Calculated properties

Ba3Mg3CdAu4 (Cm) / DFT-r2SCAN / formation energy: -0.6 eV per atom
YTiGe (I4/mmm) / DFT-PBEsol / formation energy: -0.7 eV per atom
Ga₄Al₂PBi₃Sb₂ (P1, #1) / DFT-r2SCAN / formation energy: -0.1 eV per atom
Mg₂Pb₃S₄Se (R3̄m, #166) / DFT-r2SCAN / formation energy: -1.0 eV per atom